Calculated properties

We ran r²SCAN on an O atom (bonded to 2 In and 2 Zn; to 2 In and 1 Zn without the defect; 2.89 Å from the defect) at an O vacancy (charge 0; the missing O was bonded to 1 In and 2 Ga; nearest metals Ga at 1.5 Å, In at 1.7 Å, Ga at 2.5 Å, Zn at 3.3 Å and In at 3.4 Å) in a-InGaZnO₄ at a low density of 5.53 g/cm³ (remark: not checked against measurements; a learned potential made the glass; with the core hole its sign may differ) and found that its initial-state O 1s binding-energy shift (relative to its element's mean in the defect-free film) is -0.24 eV and its initial-state O 1s binding-energy shift (relative to the same atom without the defect) is -0.17 eV.